Simulation summary

Q: What does HSE06 ΔSCF on r2SCAN+rVV10 geometries give for a Cl atom (bonded to Zr) of intact adsorbed ZrCl4 on amorphous HfO2 surface at a coverage of 6.7 F atoms per nm² (0.84 nm⁻² coverage) (remark: not checked against measurements; one small patch, and a learned potential made the glass; the surface is metastable, as it has a lower form; a bond of the surface opens)?
A: The core-level Cl 2p3/2 binding-energy shift (relative to Cl bonded to Zr in gaseous ZrCl4) is -1.24 eV.

Q: What does PBEsol ΔSCF on r2SCAN+rVV10 geometries give for a Cl atom (bonded to Ta, and to Ti of the surface; one of 4 alike) of intact adsorbed TaCl5 on bare C54-TiSi2(001) (coverage 0.64 per nm²) (remark: not checked against measurements; the thin slab distorts; the surface is metastable, as it has a lower form; at best metastable, as a reacted form is lower)?
A: The core-level Cl 2p3/2 binding-energy shift (relative to Cl bonded to Ta in gaseous TaCl5, a mean over 5 such atoms, after adding the adsorbate-free surface's work function) is -3.42 eV.

Q: What does PBEsol ΔSCF on r2SCAN+rVV10 geometries give for a Cl atom (bonded to Mo, and to Zr of the surface; one of 2 alike) of intact adsorbed MoOCl4 on hydroxylated (-111) surface of monoclinic ZrO2 with 4.5 bridging OH groups per nm² (0.75 nm⁻² coverage) (remark: not checked against measurements; a bond of the surface opens)?
A: The core-level Cl 2p3/2 binding-energy shift (relative to Cl bonded to Mo in gaseous MoOCl4) is -2.68 eV.

Task: estimate the r2SCAN ΔSCF on r2SCAN+rVV10 geometries result for a Cl atom (bonded to Al of the surface; accepting 2 H bonds from O) of reacted SiH2Cl2 (split into ClH2Si (on O) and Cl (on Al)) on Al2O3(1-102) (α phase, hydroxylated, terminal OH: 4.1 nm⁻², bridging OH: 4.1 nm⁻²) (0.82 nm⁻² coverage) (remark: not checked against measurements; other products may be lower).
Answer: core-level Cl 2p3/2 binding-energy shift (relative to Cl bonded to Si in gaseous SiH2Cl2) -2.55 eV, initial-state part of the Cl 2p3/2 shift (relative to Cl bonded to Si in gaseous SiH2Cl2) -1.30 eV and final-state (screening) part of the Cl 2p3/2 shift (relative to Cl bonded to Si in gaseous SiH2Cl2) -1.25 eV